Calculated properties

wurtz-stannite MgCu2SiSe4, W atom occupying a Si lattice site (W_Si), 1/4 substitution by HSE06 (remark: doubtful: it includes the strain energy of another functional's geometry) → energy of substitution 2.3 eV